Calculated properties

When an O atom (bonded to 1 Ga and 2 Zn; 2.60 Å from the defect) at interstitial H (charge -1; as H on metal; nearest metals Zn at 1.6 Å, In at 1.8 Å, Ga at 2.5 Å, Zn at 3.0 Å and In at 3.2 Å) in InGaZnO₄ quenched into the amorphous state at 270 K ps⁻¹ is calculated with r2SCAN (remark: not checked against measurements; a learned potential made the glass; usually not the lowest form at this charge; without the cell's charged background, about 0.2 eV higher per unit of positive charge; with the core hole its sign may differ), the initial-state O 1s binding-energy shift (relative to its element's mean in the defect-free film) is -0.34 eV and the initial-state O 1s binding-energy shift (relative to the same atom without the defect) is -0.15 eV.